DFT results

* Si4 Y3 Zn2 [C2/m], (110) slab, 11.3 Å thick: HSE06 density of states within about 0.2 eV of the Fermi level 0.322 states/eV per atom
* B1 Ca1 Pt3 [P3̄1m], neutral Ar interstitial, 30-atom supercell, referenced to the pure elements: r2SCAN (remark: doubtful) formation energy 6.91 eV
* F6 Li2 V1 [P4₂/mnm], Pb substitutional on Li, 1-in-8 replacement: WC net spin moment of the cell 5 μB, largest spin moment on one atom 1.236 μB
* Co1 Si4 [P3₁21], neutral Si monovacancy (site 2 of 3), 30-atom supercell, Si-rich conditions: LDA (remark: doubtful: it includes the strain energy of another functional's geometry) formation energy 2.08 eV
* kotulskite (PdTe), Bi substitutional on Pd, 12.5% Bi doping: HSE06 density of states within about 0.4 eV of the Fermi level 0.446 states/eV per atom
* Br1 Cl5 Rb2 Ru1 [I4mm], (100) slab, 10.6 Å thick: HSEsol largest spin moment on one atom 1.547 μB
* Nb1 Pd1 Ta1 [P4/nmm], (100) slab, 8.2 Å thick: HSEsol+SOC work function 3.92 eV
* PbSO3 [P21/m], (010) surface, 10.6 Å film: r2SCAN ionization potential 6.35 eV
* C1 N1 Nb1 Ta1 [P3m1], (112̄0) slab, 4.5 Å thick: r2SCAN density of states within about 0.2 eV of the Fermi level 0.639 states/eV per atom
* N2 Sc1 Ti2 [Immm]: vdW-DF2 density of states within about 0.2 eV of the Fermi level 0.580 states/eV per atom
* Fe1 O9 Sn2 Sr3 [P3̄m1]: MACE-MPA-0 (machine-learned potential) volume 13.4 Å³/atom
* Br3 Cs1 In1 [P1̄], (010) slab, 15.0 Å thick: LDA (remark: doubtful: it includes the strain energy of another functional's geometry) surface energy 0.14 J/m2
* Pt6AuGa [P4/mmm], Hg substituting for Au, 1 in 4: r2SCAN density of states within about 0.4 eV of the Fermi level 0.812 states/eV per atom
* Al1 Ba6 In2 Sn3 [Cm]: r2SCAN density 4.317 g/cm³, mean distance to the nearest neighbour 3.135 Å, lattice constant a 8.246 Å, lattice constant b 14.27 Å, lattice constant c 9.796 Å, β of the conventional cell 106.5 °
* ordered Sn₀.₅Ge₀.₅Te [Fdd2], (100) slab, 6.5 Å thick: PBEsol (remark: doubtful) work function 4.53 eV
* Cu2 K1 Na1 Te2 [P3̄m1], Sb substitutional on Te, 1-in-8 replacement: MACE-MPA-0 (machine-learned potential) substitution energy 0.93 eV